In the lab, Bi2GeTe4 (trigonal, R-3m) shows a density of 7.512 g/cm³ (calculated from X-ray cell). At the rev-vdW-DF2 level, rhombohedral Bi2GeTe4 in No. 160 shows a calculated density of 7.27 g cm⁻³.
According to r²SCAN, triclinic SrGe2O5 in No. 2 has a calculated density of 5.42 g cm⁻³ and an E_coh of 5.22 eV per atom.
At the r²SCAN level, orthorhombic CaPd3P in No. 41 shows a calculated density of 7.27 g cm⁻³, an E_hull (compound itself excluded from the hull) of -13 meV per atom, an E_coh of 4.41 eV per atom and a D(EF) of 0.29 per eV per atom.
As measured, HBO2 (cubic, P-43n) has a density of 2.487 g/cm³ (single crystal). According to r2SCAN+rVV10, rhombohedral HBO2 in No. 146 has a calculated density of 2.50 g cm⁻³, an E_hull (compound itself excluded from the hull) of 22 meV per atom and an E_coh of 5.60 eV per atom.
As measured, ThTe (CsCl type, Pm-3m) has a density of 10.61 g/cm³ (X-ray density). According to r2SCAN+rVV10, hexagonal ThTe in No. 187 has a calculated density of 9.47 g cm⁻³, an E_hull (compound itself excluded from the hull) of 30 meV per atom, an E_coh of 5.68 eV per atom and a D(EF) of 0.31 per eV per atom.
At the r²SCAN level, rhombohedral CdTi(BO3)2 in No. 148 shows a calculated density of 4.57 g cm⁻³, an E_hull (compound itself excluded from the hull) of -3 meV per atom and an E_coh of 6.10 eV per atom.
At the r²SCAN level, cubic SrB3C3 in No. 223 shows a calculated density of 4.48 g cm⁻³, an E_hull (compound itself excluded from the hull) of 391 meV per atom, an E_coh of 6.14 eV per atom and a D(EF) of 0.13 per eV per atom.
At the r2SCAN+rVV10 level, Li4CaSn4Te7 in P21/m shows a calculated density of 5.20 g cm⁻³, an E_hull (compound itself excluded from the hull) of 34 meV per atom and an E_coh of 3.30 eV per atom.
At the r²SCAN level, rhombohedral ordered Mg0.4Zn0.6Se in No. 160 shows a calculated density of 4.41 g cm⁻³, an E_hull (compound itself excluded from the hull) of 15 meV per atom and an E_coh of 3.13 eV per atom.
According to r²SCAN, trigonal Ru2BeO in No. 156 (without spin polarization) has a calculated density of 9.08 g cm⁻³, an E_coh of 6.15 eV per atom and a D(EF) of 0.391 per eV per atom.
In experiments on YI3 (R-3), the density is 4.62 g/cm³ (trigonal). According to r2SCAN+D4, rhombohedral YI3 in No. 148 has a calculated density of 4.48 g cm⁻³ and an E_hull (compound itself excluded from the hull) of -217 meV per atom.
At the r²SCAN level, tetragonal Ca2RhH6 in No. 139 shows a calculated density of 3.59 g cm⁻³, an E_coh of 3.26 eV per atom and a D(EF) of 0.069 per eV per atom.
At the r2SCAN+rVV10 level, tetragonal CaMgBiSb in No. 129 shows a calculated density of 5.73 g cm⁻³, an E_hull (compound itself excluded from the hull) of 57 meV per atom, an E_coh of 3.08 eV per atom and a D(EF) of 0.21 per eV per atom.
According to r²SCAN, hexagonal LiCdP in No. 186 has a calculated density of 4.41 g cm⁻³ and an E_coh of 2.52 eV per atom.
According to r²SCAN, Lu2TiO5 in P-1 has a calculated density of 8.02 g cm⁻³, an E_hull (compound itself excluded from the hull) of 27 meV per atom and an E_coh of 7.11 eV per atom.
At the r2SCAN+rVV10 level, hexagonal ordered CaGa0.5Al0.5Si in No. 187 shows a calculated density of 2.98 g cm⁻³, an E_hull (compound itself excluded from the hull) of 12 meV per atom, an E_coh of 3.97 eV per atom and a D(EF) of 0.41 per eV per atom.
At the GGA-PBEsol level, rhombohedral Tl4CuSe3 in No. 160 shows a calculated density of 8.56 g cm⁻³ and a D(EF) of 0.32 per eV per atom.
According to r²SCAN, rhombohedral TiVB2P in No. 160 has a calculated density of 4.76 g cm⁻³, an E_coh of 5.87 eV per atom and a D(EF) of 0.234 per eV per atom.
According to r²SCAN, orthorhombic Tl2Be3S4 in No. 21 has a calculated density of 5.41 g cm⁻³ and an E_coh of 3.91 eV per atom.
Experiment gives InBr (Cmcm) a density of 4.96 g/cm³ (orthorhombic, 298 K). At the optB86b-vdW level, InBr in Cmcm shows a calculated density of 5.10 g cm⁻³ and an E_hull (compound itself excluded from the hull) of -41 meV per atom.
According to r²SCAN, tetragonal CdGeN2 in No. 92 has a calculated density of 6.56 g cm⁻³, an E_hull (compound itself excluded from the hull) of 46 meV per atom and an E_coh of 3.69 eV per atom.
According to r2SCAN+rVV10, Hf2CoIrBi2 in I-42d has a calculated density of 13.81 g cm⁻³, an E_hull (compound itself excluded from the hull) of 13 meV per atom and an E_coh of 5.68 eV per atom.
According to r²SCAN, tetragonal CsCd4As3 in No. 123 has a calculated density of 5.96 g cm⁻³, an E_hull (compound itself excluded from the hull) of -14 meV per atom and an E_coh of 2.06 eV per atom.
According to r2SCAN+rVV10, hexagonal LiYI3 in No. 182 has a calculated density of 4.74 g cm⁻³, an E_hull (compound itself excluded from the hull) of 77 meV per atom, an E_coh of 3.43 eV per atom and a D(EF) of 0.34 per eV per atom.
According to r²SCAN, Fe2VSi in Fm-3m has a calculated density of 7.11 g cm⁻³, an E_hull (compound itself excluded from the hull) of -21 meV per atom, an E_coh of 5.03 eV per atom and a D(EF) of 0.36 per eV per atom.
According to r²SCAN, rhombohedral AgTaF6 in No. 148 has a calculated density of 6.21 g cm⁻³ and an E_coh of 4.96 eV per atom.
At the r2SCAN+rVV10 level, orthorhombic ZnSiSbAs in No. 24 shows a calculated density of 5.02 g cm⁻³, an E_hull (compound itself excluded from the hull) of 553 meV per atom, an E_coh of 2.69 eV per atom and a D(EF) of 0.51 per eV per atom.
According to r²SCAN, tetragonal PaTc2Si2 in No. 139 has a calculated density of 9.49 g cm⁻³, an E_hull (compound itself excluded from the hull) of 94 meV per atom, an E_coh of 6.26 eV per atom and a D(EF) of 1.16 per eV per atom.
At the r2SCAN+rVV10 level, rhombohedral Hf2BBi in No. 166 shows a calculated density of 12.49 g cm⁻³, an E_hull (compound itself excluded from the hull) of 49 meV per atom, an E_coh of 6.09 eV per atom and a D(EF) of 0.54 per eV per atom.
At the r²SCAN level, rhombohedral LiLuO2 in No. 166 shows a calculated density of 7.65 g cm⁻³, an E_hull (compound itself excluded from the hull) of 76 meV per atom and an E_coh of 5.97 eV per atom.
As measured, GeTe (R3m) has a density of 6.19 g/cm³ (298 K) and a cohesive energy of 589 kJ/mol, or 3.05 eV per atom (heats of formation). At the r2SCAN+rVV10 level, GeTe in Pnma shows a calculated density of 5.86 g cm⁻³ and an E_coh of 3.29 eV per atom.
At the r²SCAN level, K3Li2Au in P4/nmm (no spin) shows a calculated density of 1.99 g cm⁻³, an E_coh of 1.69 eV per atom and a D(EF) of 0.467 per eV per atom.